Computed values

GaN, doped with 10^15.8 cm⁻³ Mg, grown at 1400 °C with anion share 1 by HSE (33% exact exchange) -> acceptor level measured from the valence-band edge 0.461 eV
CuGaSe2, doped with 10^16 cm⁻³ Zn, grown at 950 °C with anion share 1 and copper share 1 and 10^−2 bar of hydrogen, annealed at 400 °C by VASP (PBEsol) -> acceptor level measured from the valence-band edge 0.0408 eV, chemical potential excess over saturation -1.45 eV
10^18.41 cm⁻³ Na-doped SnS from growth at 300 °C and anion share 1 by HSE (33% exact exchange) -> acceptor level measured from the valence-band edge 0.00140 eV
Cu2O grown in a hydrogen ambient (10^−1 bar, 1010 °C, anion share 0) with Li at a doping level of 10^18 cm⁻³ and given a post-growth anneal at 400 °C by our DFT code (r2SCAN) (remark: hydrogen from H2 or its compound with the anion, whichever gives it the lower chemical potential) -> acceptor level measured from the valence-band edge 0.145 eV, log₁₀ of the concentration of compensating charges in cm⁻³ 16.87